Calculated properties

compound & functional & remark & thermochemical threshold Eth(0 K) [eV] \\
\hline
the gas-phase dissociative ionization e⁻ + MoF5(SMe) → MoF5 + SMe⁺ (rearranged) + 2 e⁻ & r2SCAN-D4//ωB97X-D3(BJ) & not checked against measurements & 9.72 \\
gas-phase dissociative electron attachment e⁻ + LaPhCl2 → LaPhCl⁻ (rearranged) + Cl & PBE0-D3(BJ)//ωB97X-D3(BJ) & not checked against measurements & 4.41 \\
ZrCl₃(CO)⁻ formation by electron attachment to gas-phase ZrCl₄(CO) with loss of a neutral chlorine atom & CCSD(T)//ωB97X-D3(BJ) & not checked against measurements & 2.20 \\
gas-phase dissociative ionization e⁻ + BMe2(CH2tBu) → BMe(CH2tBu) + CH3⁺ + 2 e⁻ & CCSD(T)//ωB97X-D3(BJ) & not checked against measurements & 14.09 \\